First-principles data

Within a mean-field microkinetic model on r2SCAN+rVV10//rev-vdW-DF2 (worse than guessing on published processes), Ir grown on Ir(211) by thermal ALD with alternating CpIr(CO)2 and CH3OH pulses (doses: 10 Pa for 2 s then 100 Pa for 10 s, with 5 s purges) (remark: this model missed its lab check; every site acts as a step edge in the model; the precursor already loosens a ligand as it lands; the model has no sink for the precursor's carbon, so any that stays limits growth; no growth of Ir, with solid C favoured; that may be false, as this functional puts deposition too far uphill) is found to have a net Ir growth per cycle at 100 °C of 0.00 atoms/nm², a net Ir growth per cycle at 200 °C of 0.00 atoms/nm², a net Ir growth per cycle at 300 °C of 0.00 atoms/nm² and a net Ir growth per cycle at 400 °C of 0.0060 atoms/nm².